{"formula": "O interstitial in amorphous In-Ga-Zn-O (In:Ga:Zn = 1:3:6)", "case": "at a site where it rests at charge 0 as a peroxide ion, with O bonded to Ga at 1.92 Å, Zn at 2.13 Å, Zn at 2.19 Å, and O bonded to Zn at 2.08 Å, Ga at 2.08 Å, Fermi level at the conduction band minimum, against ½O2", "xc": "hybrid DFT (HSE06)", "remark": "a learned potential made the glass; not checked against measurements, and a related check on crystals missed; a single hole may be bound too weakly; one site in one model; a lower form of another sort isn't counted", "ΔEf (charge -1) [eV]": 0.19}